DFT results

According to rev-vdW-DF2, Sc₃In₂GaN₆ (P3m1) has a theoretical direct gap E_g,dir of 1.254 eV.

According to HSE, Hg2ZnSe2Te (I-4m2) has a theoretical direct gap E_g,dir of 0.313 eV and a reciprocal of the direction-averaged inverse hole effective mass of 0.078 m₀.

At the HSE level, rock-salt strontia ((110) biaxial strain, ε = -2.4%) shows a theoretical direct gap E_g,dir of 4.764 eV. Measurements on unstrained SrO (NaCl structure, Fm-3m) find a smallest direct gap of 5.79 eV (2 K, at X).

At the HSE level, Na₄InI₅ (Immm) shows a theoretical direct gap E_g,dir of 3.050 eV.

At the AK13 level, α′-gallium sesquisulfide (Cc) shows a theoretical direct gap E_g,dir of 3.054 eV. Experimentally, Ga2S3 (Cc) has a band gap of 2.8 eV.

At the GW (G0W0@r2SCAN) level, SrIn₂P₂ (P6₃/mmc) shows a theoretical direct gap E_g,dir of 1.028 eV.

At the HSE level, CsClF₆ (R-3) shows a theoretical direct gap E_g,dir of 4.586 eV.

According to HSE12s, ZnMoN₂ (P6₃/mmc) ((10-10) biaxial strain, ε = +1.5%) has a theoretical direct gap E_g,dir of 2.253 eV.

According to evGW0@r2SCAN, In3AlN4 (Pm) has a theoretical direct gap E_g,dir of 1.067 eV.

According to r2SCAN+rVV10, TaS₂H (R3m) has a theoretical direct gap E_g,dir of 2.470 eV.

According to rSCAN, AgCuCdGeS₄ (I-4) has a theoretical direct gap E_g,dir of 0.680 eV.

At the DD-r2SCANH level, SiAsS (P-1) (+2.4% uniaxial deformation along [100]) shows a theoretical direct gap E_g,dir of 2.972 eV.